Simulation summary

r2SCAN meta-GGA run on La2ZnP4 (P-4m2) finished: La 5d contribution to N(E_F) in states per eV per La atom = 0.12, La 4f contribution to N(E_F) in states per eV per La atom = 0.043, Zn 3d contribution to N(E_F) in states per eV per Zn atom = 0.017, P 3p contribution to N(E_F) in states per eV per P atom = 0.26
r2SCAN meta-GGA run on Ta5Ru (C2/m) finished: width of the hyperbolic frequency range = 0.00 eV, average imaginary part of the interband relative permittivity (800–2500 nm) = 36
r2SCAN meta-GGA run on LaInSn2 (P4/mmm) finished: bulk elastic modulus = 58 GPa
r2SCAN meta-GGA run on Ca2CuSi3 (Fmmm) finished: average imaginary part of the interband relative permittivity (800–2500 nm) = 14